Calculated properties

- SnHfSe2Te2 [#6]: r2SCAN+D3(BJ) computed energy band gap 0.00 eV